DFT results

| Compound | System | Functional | Remark | Result |
|---|---|---|---|---|
| Si0.5Ge0.5(100)-(2×1), with one H on each dimer atom | etch step (*Ge)2GeH2 + H(g) → (*Ge)GeH3 + *Ge• (H• breaking the Ge-Ge back bond; once the site has reacted with 1 H2), 1.22 nm² cell | r2SCAN+rVV10 | one random arrangement of the alloy | ZPVE correction to ΔE_rxn (product relative to separated reactants) 0.19 eV |
| non-crystalline SiCN hydrogenated to 39 at.% H (cell formula Si36N22C28H54) | reaction Si-H + H2 → Si-H + H2 of one molecule with one Si-H bond, single site chosen for low TS energy, bond length: 1.49 Å, attacked Si coordination: 1 H + 2 N + 1 C, leaving H coordination: 1 Si | r2SCAN+rVV10 | the glass is a bond-switching model; an exchange, so it measures only a rearrangement of the glass | zero-point energy correction to the energy of reaction (from the gas-phase molecule and the empty glass, with the by-product released as free gas) 0.00 eV |
| bare Si(100), with buckled dimers (p(2×2)) | reaction InMe3 → InMe2* + Me* (dissociative adsorption), 1.18 nm² surface cell | r2SCAN+rVV10 | - | zero-point correction to the reaction energy (from the separated reactants to the product) 0.08 eV |
| otherwise H-covered 4H-SiC(000-1) | reaction C2H4(g) → C2H4* (addition to dangling bonds; one C atom bonds to each site) at two neighbouring top atoms (bare C and bare C), 0.98 nm² cell | r2SCAN+rVV10 | - | ZPE(product) − ZPE(separated reactants) 0.18 eV |
| Rh(111) whose terrace holds 1.0 O atoms per nm² | etch step *Rh + *O → RhO(g) (the Rh is an adatom, and takes O from the terrace), surface unit cell of 0.99 nm² | r2SCAN+rVV10 | its electronic state is in doubt; r2SCAN+rVV10's magnetism here may be an artefact; the open-shell product is less sure | zero-point contribution to ΔE_rxn to the separated products -0.04 eV |
| a-Si3N4 with 4.3 NH2/nm² and 4.3 NH/nm² | etch step (*N)3Si(NH2) + HF(g) → (*N)2SiF(NH2) + *NH (HF breaking the Si-N back bond), Si site, reactant r(Si-N) = 1.73, 1.73, 1.79, 1.79 Å, rupture of the 1.79 Å bond, A_cell = 1.16 nm² | r2SCAN+rVV10 | its edge-sharing tetrahedra may be unusually reactive; one patch of a glass that a learned potential made; one site of one small amorphous model; the surface is metastable, as it has a lower form | ZPE correction to ΔE_rxn (product relative to separated reactants) 0.13 eV |
| fluorinated (-111)-oriented slab of monoclinic HfO2 with 18.3 × 10¹⁴ fluorine atoms per cm² | ligand transfer F* + NbCl5 → Cl* + NbFCl4, which hands Cl to a top Hf atom (originally bonded to 5 F and 3 O), surface unit cell of 1.31 nm² | r2SCAN+rVV10 | the product has a lower form; the starting site has a lower form; the surface is metastable, as it has a lower form | ZPVE correction to ΔE_rxn (separated products relative to separated reactants) -0.01 eV |
| otherwise clean Si(001)-2×1 with one P atom occupying the closest equivalent top site that is not bonded to the site | reaction Cl* + H* → HCl(g) (recombinative desorption) at the two atoms of one dimer (Si-Cl and Si-H), surface cell area 2.36 nm² | r2SCAN+rVV10 | - | ZPE(separated products) − ZPE(initial state) -0.08 eV |
| MgF2 (110) surface | ligand transfer F* + SiCl2(CH3)2 → Cl* + SiFCl(CH3)2, which hands Cl to a top Mg atom (originally bonded to 5 F), surface unit cell of 1.58 nm² | r2SCAN+rVV10 | the ligand ends on another atom | ZPVE correction to ΔE_rxn (separated products relative to separated reactants) 0.00 eV |
| fluorine-doped silicate glass (SiOF) with 7 at% F (Si36F8O68 supercell) | reaction Si-F + HF → Si-F + HF of one molecule with one Si-F bond, attack at a single representative 1.58 Å bond, on a four-coordinate Si with F at 1.58 Å and O at 1.60, 1.61 and 1.61 Å, departing F bound to 1 Si | r2SCAN+rVV10 | the glass is a bond-switching model; an exchange, so it measures only a rearrangement of the glass | zero-point energy correction to the energy of reaction (from the gas-phase molecule and the empty glass, with the by-product released as free gas) 0.00 eV |
| hydroxylated MgO(111) with 13.1 bridging OH per nm² | reaction OH* + MeSO3H → O3SMe* + H2O (surface group's replacement), surface cell area 0.91 nm² | r2SCAN+rVV10 | - | ZPE(separated products) − ZPE(separated reactants) -0.09 eV |
| clean Ge(001)-2×1 | reaction SiCl2(g) → SiCl2* (addition to dangling bonds; the Si atom bridges the two sites) at the two atoms of one dimer (bare Ge and bare Ge), 2.56 nm² cell | r2SCAN+rVV10 | - | ZPE(product) − ZPE(separated reactants) 0.06 eV |
| amorphous Si2N2O | reaction Si-O + H2O → Si-OH + H-O of one molecule with one Si-O bond, at one 1.67 Å bond picked for a low product, with the attacked Si bonded to 2 O and 2 N, and the leaving O to 2 Si at an angle of 89° to the bond | r2SCAN+rVV10 | a learned potential made the glass; other bonds change too | ZPE correction to ΔE_rxn (relative to the separated gas molecule and glass) 0.12 eV |
| otherwise H-covered Ge(001)-2×1, with one Sb atom as the first atom's partner in its dimer | reaction Cl* + H* → HCl(g) (recombinative desorption) at neighbouring atoms of two dimers in one row (Ge-Cl and Ge-H), no H on Sb, 2.56 nm² cell | r2SCAN+rVV10 | - | ZPE(separated products) − ZPE(initial state) -0.06 eV |
| InGaZnO4 (amorphous) | reaction Ga-O + HF → Ga-F + H-O of one molecule with one Ga-O bond, for cleavage of one 1.84 Å bond selected for a low transition-state energy, where the attacked Ga has 4 O neighbors and the departing O has 3 Ga neighbors, with angles of 114° and 152° to the bond at that O | r2SCAN+rVV10 | a learned potential made the glass; other bonds change too; the molecule falls apart with no barrier; the attacked bond doesn't fully break | ZPE correction to ΔE_rxn (relative to the separated gas molecule and glass) 0.10 eV |
| AlN(10-10) facet whose top Al atoms each carry one OH and whose top N atoms each carry one H | etch step *Al + *OH + HBr(g) → *Al-Br + H2O(g) (HBr turning OH into H2O), 0.93 nm² supercell | r2SCAN+rVV10 | the surface is metastable, as it has a lower form | ΔE_ZPE (separated reactants → separated products) 0.05 eV |
| fluorinated C-type (bixbyite) In2O3(111) with 3.4 μ-F per nm² | etch step *InF2 + HCl(g) → *InF2-Cl + H (on 1 O) (HCl splitting its H-Cl bond), 1.78 nm² supercell | r2SCAN+rVV10 | - | ZPE correction to ΔE_rxn (product relative to separated reactants) 0.14 eV |
| bare (10-10) surface of wurtzite ZnO | ligand transfer O* + TiF4 → O-TiF3* + F*, which hands F to a top Zn atom (originally bonded to 3 O), surface unit cell of 1.34 nm² | r2SCAN+rVV10 | the ligand ends on another atom | ZPVE correction to ΔE_rxn (product relative to separated reactants) 0.04 eV |
| α-cristobalite SiO2(101) surface with a single-silanol density of 4.9 nm⁻² | reaction O-Ta(NMe2)4* + H → O-Ta(NMe2)3* + HNMe2 (ligand's removal by a hydrogen atom; following O-H* + Ta(NMe2)5 → O-Ta(NMe2)4* + HNMe2; the grafted Ta is bonded to one O of the surface), surface cell area 1.63 nm² | r2SCAN+rVV10 | other bonds change too | ZPE(separated products) − ZPE(separated reactants) 0.28 eV |
| Ru(0001) whose terrace holds 6.0 Cl atoms per nm² | etch step *RuCl + *Cl → RuCl2(g) (the Ru is an adatom, and takes Cl from the terrace), surface unit cell of 1.01 nm² | r2SCAN+rVV10 | the open-shell product is less sure | zero-point contribution to ΔE_rxn to the separated products -0.04 eV |
| amorphous sp²-bonded BN | reaction B-N + HF → B-F + H-N of one molecule with one B-N bond, at one 1.44 Å bond picked as typical, with the attacked B bonded to 3 N, and the leaving N to 3 B at angles of 104° and 120° to the bond | r2SCAN+rVV10 | the glass is a bond-switching model; the molecule falls apart with no barrier | ZPE correction to ΔE_rxn (relative to the separated gas molecule and glass) 0.16 eV |
| α-AlF3(01-12) decorated with a single added AlF3 unit | ligand transfer F* + SiCl4 → Cl* + SiFCl3, which hands Cl to the added Al atom (originally bonded to 5 F), surface unit cell of 1.92 nm² | r2SCAN+rVV10 | the product has a lower form | ZPVE correction to ΔE_rxn (separated products relative to separated reactants) -0.03 eV |
| GaAs(110), with one OH on each top Ga and one H on each top As | etch step *Ga + *OH + HBr(g) → *Ga-Br + H2O(g) (HBr turning OH into H2O), 1.35 nm² cell | r2SCAN+rVV10 | the surface is metastable, as it has a lower form | ZPVE correction to ΔE_rxn (separated products relative to separated reactants) 0.08 eV |
| Ir(111) whose terrace holds 1.0 O atoms per nm² | etch step *IrO + *O → IrO2(g) (the Ir is an adatom, and takes O from the terrace), surface unit cell of 1.02 nm² | r2SCAN+rVV10 | the open-shell product is less sure | zero-point contribution to ΔE_rxn to the separated products -0.04 eV |